Computed values

rev-vdW-DF2//r²SCAN+rVV10 predicts that the reaction O-H* + HfCpCl3 → O-Hf(C5H5)Cl2* + HCl (HfCpCl3 = trichloro(cyclopentadienyl)hafnium) at a full inhibitor layer of bis(dimethylamino)dimethylsilane (bound by SiMe2(NMe2)2 + H* → SiC4H12N* + C2H7N; 1.7 per nm²) on amorphous HfO2 with 6.7 OH per nm² (1.19 nm² cell) (remark: not checked against measurements; from a constrained structure, not a true saddle; one patch of a glass that a learned potential made; the top may be a constrained point on the way into the layer) has a ΔE_TS (vs. separated reactants) of 0.04 eV and an E_TS(inhibited) − E_TS(uninhibited), each at its best site of 0.99 eV.

rev-vdW-DF2//r²SCAN+rVV10 gives the reaction MoO2Cl2 → MoO2Cl* + Cl* on O-precovered W(110) (θ = 0.5 ML, threefold hollows, 2×1 structure) (1.13 nm² cell) (remark: r2SCAN+rVV10 missed its lab check on barriers; a lower path may exist; a structure isn't fully relaxed; other bonds change too) a ΔE_TS (vs. separated reactants) of -1.75 eV.

rev-vdW-DF2//r²SCAN+rVV10 predicts that the reaction Ru(EtCp)2 → C14H17Ru* + H* (by C-H scission; Ru(EtCp)2 = bis(ethylcyclopentadienyl)ruthenium) at a full inhibitor layer of acetic acid (bound by AcOH + OH* → C2H3O2* + H2O; 3.8 per nm²), less one molecule per cell, on amorphous RuO2 film on Ru(0001) bearing 3.8 OH/nm² (model of the native oxide on Ru) (1.57 nm² cell) (remark: not checked against measurements; from a constrained structure, not a true saddle; its electronic state is in doubt; one patch of a glass that a learned potential made; the reference layer relaxed to a lower form) has a ΔE_TS (vs. separated reactants) of 1.01 eV, an energy barrier with respect to the adsorbed state of 1.78 eV and an E_TS(inhibited) − E_TS(uninhibited), each at its best site of 1.20 eV.

r²SCAN+rVV10 predicts that the reaction Ru(EtCp)2 → C14H17Ru* + H* (by C-H scission; Ru(EtCp)2 = bis(ethylcyclopentadienyl)ruthenium) at a full inhibitor layer of (dimethylamino)trimethylsilane (bound by SiMe3(NMe2) → SiC5H14N* + ½ H2; 2.2 per nm²), less one molecule per cell, on clean ruthenium (10-10) surface (0.92 nm² cell) (remark: not checked against measurements; r2SCAN+rVV10's magnetism here may be an artefact) has a ΔE_TS (vs. separated reactants) of -0.66 eV, an E_TS(inhibited) − E_TS(uninhibited), each at its best site of 2.84 eV and a reaction energy to the adsorbed products, relative to the separated reactants of -1.74 eV.

optB88-vdW//r²SCAN+rVV10 gives the reaction RuCpEt(CO)2 → Ru(C5H5)Et(CO)* + CO* (RuCpEt(CO)2 = dicarbonyl(cyclopentadienyl)(ethyl)ruthenium) at a full inhibitor layer of acetic acid (bound by AcOH → C2H3O2* + ½ H2; 5.6 per nm²) on bare TiN(100) (1.78 nm² cell) (remark: not checked against measurements; an unconfirmed saddle) a ΔE_TS (vs. separated reactants) of 1.70 eV, an energy barrier with respect to the adsorbed state of 2.29 eV and an E_TS(inhibited) − E_TS(uninhibited), each at its best site of 2.20 eV.

r²SCAN+rVV10 gives the reaction O-[C3H9Si]* + HfCl4 → O-HfCl3* + [C3H9Si]Cl at a full inhibitor layer of (dimethylamino)trimethylsilane (bound by SiMe3(NMe2) + H* → SiC3H9* + C2H7N; 2.8 per nm²) on wurtzite CoO(0001) with 5.7 bridging OH per nm² (a model of cobalt's native oxide) (1.40 nm² cell) (remark: not checked against measurements) a ΔE_TS (vs. separated reactants) of 0.67 eV and an energy barrier with respect to the adsorbed state of 1.01 eV.

optB88-vdW//r²SCAN+rVV10 predicts that the reaction Mo(CO)6 → Mo(CO)5* + CO at a full inhibitor layer of octylphosphonic acid (bound by OctPO3H2 + OH* → PC8H18O3* + H2O; 4.1 per nm²), less one molecule per cell, on amorphous SiO2 surface bearing 4.1 OH groups per nm² (1.45 nm² cell) (remark: not checked against measurements; an unconfirmed saddle; one patch of a glass that a learned potential made; the reference layer relaxed to a lower form; the slab has a lower form) has a ΔE_TS (vs. separated reactants) of 1.26 eV, an energy barrier with respect to the adsorbed state of 1.97 eV and an E_TS(inhibited) − E_TS(uninhibited), each at its best site of 1.12 eV.

r²SCAN+rVV10 predicts that the reaction [C2H3O2]* + Ru(chd)(CO)3 → [C2H3O2]Ru(chd)(CO)2* + CO (Ru(chd)(CO)3 = tricarbonyl(1,3-cyclohexadiene)ruthenium) at a full inhibitor layer of acetic acid (bound by AcOH → C2H3O2* + ½ H2; 6.7 per nm²), less one molecule per cell, on bare Cu(111) (1.48 nm² cell) (remark: not checked against measurements; an unconfirmed saddle) has a ΔE_TS (vs. separated reactants) of 1.42 eV and an energy barrier with respect to the adsorbed state of 2.10 eV.

rev-vdW-DF2//r²SCAN+rVV10 gives the reaction Hf(NMe2)4 → C8H23HfN4* + H* (by C-H scission; Hf(NMe2)4 = tetrakis(dimethylamido)hafnium) at a full inhibitor layer of (dimethylamino)trimethylsilane (bound by SiMe3(NMe2) → SiC5H14N* + ½ H2; 1.9 per nm²) on clean iridium (111) surface (1.59 nm² cell) (remark: not checked against measurements) a ΔE_TS (vs. separated reactants) of 0.55 eV, an energy barrier with respect to the adsorbed state of 1.27 eV, an E_TS(inhibited) − E_TS(uninhibited), each at its best site of 3.13 eV and a reaction energy to the adsorbed products, relative to the separated reactants of 0.10 eV.

HSE06-D3(BJ)//r²SCAN+rVV10 gives the reaction [C2H3O2]* + MoO2Cl2 → Cl* + [C2H3O2]MoO2Cl* at a full inhibitor layer of acetic acid (bound by AcOH + OH* → C2H3O2* + H2O; 4.1 per nm²), less one molecule per cell, on amorphous MoO3, OH coverage 4.1 nm⁻² (native MoOx model) (1.46 nm² cell) (remark: not checked against measurements; a structure isn't fully relaxed; from a constrained structure, not a true saddle; one patch of a glass that a learned potential made; the reference layer relaxed to a lower form) a ΔE_TS (vs. separated reactants) of -0.34 eV and an energy barrier with respect to the adsorbed state of 0.34 eV.

r²SCAN+rVV10 predicts that the reaction O-H* + Hf(NMe2)4 → O-Hf(NMe2)3* + HNMe2 (Hf(NMe2)4 = tetrakis(dimethylamido)hafnium) at a full inhibitor layer of aniline (bound by aniline + OH* → C6H6N* + H2O; 3.3 per nm²), less one molecule per cell, on OH-terminated hexagonal La2O3(0001) at a coverage of 10.0 OH nm⁻² (1.20 nm² cell) (remark: not checked against measurements; the slab has a lower form; the surface has many forms, and lower ones may exist) has a ΔE_TS (vs. separated reactants) of 0.15 eV, an energy barrier with respect to the adsorbed state of 1.08 eV, an E_TS(inhibited) − E_TS(uninhibited), each at its best site of 1.88 eV, a reaction energy to the adsorbed products, relative to the separated reactants of -0.83 eV and a reaction energy from the separated reactants to the separated products of -0.94 eV.

r²SCAN+rVV10 gives the reaction O-H* + Ru(EtCp)2 → O-Ru(EtCp)* + EtCpH (Ru(EtCp)2 = bis(ethylcyclopentadienyl)ruthenium) at a full inhibitor layer of (dimethylamino)trimethylsilane (bound by SiMe3(NMe2) + H* → SiC3H9* + C2H7N; 2.8 per nm²), less one molecule per cell, on (0001) facet of wurtzite-type ZnO bearing 5.6 bridging hydroxyl (OH) groups per square nanometer (1.44 nm² cell) (remark: not checked against measurements; an unconfirmed saddle; the polar slab has an unscreened field) a ΔE_TS (vs. separated reactants) of 1.43 eV, an energy barrier with respect to the adsorbed state of 2.46 eV and an E_TS(inhibited) − E_TS(uninhibited), each at its best site of 0.67 eV.

rev-vdW-DF2//r²SCAN+rVV10 predicts that the reaction HfCl4 → HfCl3* + Cl* at a full inhibitor layer of pyridine (bound by pyridine → C5H4N* + ½ H2; 4.2 per nm²) on bare Pt(111) (1.67 nm² cell) (remark: not checked against measurements; the inhibitors move aside, over an unknown barrier) has a ΔE_TS (vs. separated reactants) of 1.36 eV, an energy barrier with respect to the adsorbed state of 1.77 eV, an E_TS(inhibited) − E_TS(uninhibited), each at its best site of 2.56 eV and a reaction energy to the adsorbed products, relative to the separated reactants of 1.36 eV.

optB88-vdW//r²SCAN+rVV10 predicts that the reaction O-[C3H9Si]* + HfCl4 → O-HfCl3* + [C3H9Si]Cl at a full inhibitor layer of (dimethylamino)trimethylsilane (bound by SiMe3(NMe2) + H* → SiC3H9* + C2H7N; 3.3 per nm²) on Si0.5Ge0.5(100), with OH on each dimer's Si and H on its Ge, on alternate sides of the row (1.22 nm² cell) (remark: not checked against measurements; a higher saddle may lie on the way; one random arrangement of the alloy) has a ΔE_TS (vs. separated reactants) of 2.26 eV and an energy barrier with respect to the adsorbed state of 2.74 eV.

HSE06-D3(BJ)//r²SCAN+rVV10 predicts that the reaction C10H23Si* + H2 → C10H24Si + H* at a full inhibitor layer of (dimethylamino)dimethyl(octyl)silane (bound by SiMe2(nOct)(NMe2) + H* → SiC10H23* + C2H7N; 2.7 per nm²) on amorphous Al2O3 with 7.2 OH per nm² (1.11 nm² cell) (remark: r2SCAN+rVV10 missed its lab check on layers' densities and losses; a lower path may exist; crowded by its periodic images; one patch of a glass that a learned potential made; the slab has a lower form) has a ΔE_TS (vs. separated reactants) of 2.22 eV.

optB88-vdW//r²SCAN+rVV10 gives the reaction O-[C5H13O2Si]* + MoO2Cl2 → O-MoOCl2(O[C5H13O2Si])* at a full inhibitor layer of trimethoxy(propyl)silane (bound by Si(nPr)(OMe)3 + H* → SiC5H13O2* + CH4O; 2.0 per nm²), less one molecule per cell, on amorphous WO3 with 4.1 × 10¹⁴ OH/cm² (model of W native oxide) (1.46 nm² cell) (remark: not checked against measurements; from a constrained structure, not a true saddle; one patch of a glass that a learned potential made) a ΔE_TS (vs. separated reactants) of 0.90 eV and an energy barrier with respect to the adsorbed state of 1.82 eV.